- La₆S₁₂U (space group R-3): r²SCAN+rVV10 in-plane (ab) hole effective mass 3.6 m0, hole eff. mass (c direction) 14 m0
- FeIr3 (space group Pm-3m): DFT (r2SCAN) unscreened Drude plasma frequency ħω_p 5.15 eV, plasmonic quality factor −ε1/ε2 at 633 nm 0.49, solar absorptance of an opaque sample 24 %, luminous transmittance of a 10 nm thick film 8 %, interband ε2 averaged over 800–2500 nm 88